When the gas-phase reaction YCp2(CF3) → YCp2 + CF3 is calculated with a collision-limit estimate on ωB97M(2)//PBE0-D3(BJ) (remark: not checked against measurements), the log10 of an upper bound on the high-pressure rate constant in s⁻¹ at 200 °C is -21.4, the log10 of an upper bound on the high-pressure rate constant in s⁻¹ at 300 °C is -14.4 and the log10 of an upper bound on the high-pressure rate constant in s⁻¹ at 400 °C is -9.5.

When the gas-phase reaction ZnMe(NiPr2) → ZnMe + NiPr2 is calculated with a collision-limit estimate on PBE0-D3(BJ) (remark: not checked against measurements), the log10 of an upper bound on the high-pressure rate constant in s⁻¹ at 200 °C is -12.9, the log10 of an upper bound on the high-pressure rate constant in s⁻¹ at 300 °C is -7.3 and the log10 of an upper bound on the high-pressure rate constant in s⁻¹ at 400 °C is -3.5.

When the gas-phase reaction Ta(NMe2)4 → Ta(NMe2)3 + NMe2 is calculated with a collision-limit estimate on ωB97M-V//PBE0-D3(BJ) (remark: not checked against measurements), the log10 of an upper bound on the high-pressure rate constant in s⁻¹ at 200 °C is -19.1, the log10 of an upper bound on the high-pressure rate constant in s⁻¹ at 300 °C is -12.4 and the log10 of an upper bound on the high-pressure rate constant in s⁻¹ at 400 °C is -7.7.

When the gas-phase reaction InCl3(PMe3) → InCl3 + PMe3 is calculated with a collision-limit estimate on ωB97M(2)//PBE0-D3(BJ) (remark: not checked against measurements), the log10 of an upper bound on the high-pressure rate constant in s⁻¹ at 200 °C is 2.0, the log10 of an upper bound on the high-pressure rate constant in s⁻¹ at 300 °C is 4.8 and the log10 of an upper bound on the high-pressure rate constant in s⁻¹ at 400 °C is 6.7.